Computed values

Compound  Space group  Case  Method  Remark  Surface energy per unit area [J/m^2]  experimental value
CsCl-type TiRu  -  (110) surface plane, 6.5 Å slab  PET-MAD-S 1.6 (machine-learned potential)  -  2.88  -
NbPt2  Immm  (010) surface, 6.0 Å film  MACE-MPA-0 (machine-learned potential)  -  2.58  -
cubic Li-Lu-In compound Li2LuIn  Fm-3m  (110) surface plane, 9.6 Å slab  rev-vdW-DF2  doubtful: it includes the strain energy of another functional's geometry  1.04  -
orthorhombic titanium oxide (TiO2)  Pnma  (001) surface plane, 18.1 Å slab  PET-MAD-S 1.6 (machine-learned potential)  -  0.84  TiO2 (rutile, P42/mnm): mean surface energy = 2.2 J/m² (anhydrous surface)
monoclinic Ru-Pt-Ni compound Ru2PtNi  Cm  (010) surface plane, 5.3 Å slab  r2SCAN  doubtful: it includes the strain energy of another functional's geometry  2.61  -
CoNi2Si6  Immm  (100) surface, 5.7 Å film  r2SCAN+rVV10  -  1.94  -
trigonal Na3ClI2  P-3m1  (11-20) surface plane, 6.6 Å slab  PET-MAD-S 1.6 (machine-learned potential)  -  0.26  -
orthorhombic tungsten molybdenum nitride (WMo3N2)  Imm2  (100) surface plane, 8.4 Å slab  PBEsol  -  2.33  -
trigonal tantalum vanadium carbide (TaVC)  P3m1  (11-20) surface plane, 4.5 Å slab  MACE-MPA-0 (machine-learned potential)  -  3.06  -
RuAl  P213  (001) surface, 4.8 Å film  PET-OMat-S (machine-learned potential)  -  1.81  -
AlB2N3  Imm2  (100) surface, 5.5 Å film  PBE  -  1.67  -
tetragonal sodium lanthanum oxide (NaLaO2)  I41/amd  (110) surface plane, 10.2 Å slab  LAK  doubtful: it includes the strain energy of another functional's geometry  1.35  -